YAG (Y3Al5O12) in Ia-3d by Boltzmann equation in r²SCAN → ratio of coherence conductivity κc to total lattice thermal conductivity κL at 300 K (BTE with the r2SCAN functional) 11.46 %, anisotropy factor κ_lat(max)/κ_lat(min) at T = 300 K from the BTE with the r2SCAN meta-GGA 1.00, minimum over directions of the lattice thermal conductivity κl at 300 K from r2SCAN Boltzmann transport 9.56 W m⁻¹ K⁻¹, r2SCAN average phonon linewidth-to-frequency ratio at 300 K 1.2 %, Tr(κL)/3 (r2SCAN, T = 300 K) 9.56 W m⁻¹ K⁻¹; vs experiment: thermal conductivity = 10.7 W/(m K) (garnet, ceramic, 298 K)